Computed values

PBEsol predicts that AuCrHfSi₂ (I4̄m2) has an average volume per atom of 15.6 Å³/atom.
LDA gives a tin-for-platinum substitution (Sn_Pt) in A15 Cr₃Pt (Pm3̄n) (1 out of 8) (remark: doubtful: it includes the strain energy of another functional's geometry) a substitution energy E_sub of 0.94 eV.